DFT results

## BaZrSi3O9 [P-6c2], -4.5% biaxial strain in the (0001) plane
HSE06 hybrid DFT results
theoretical band gap: 6.75 eV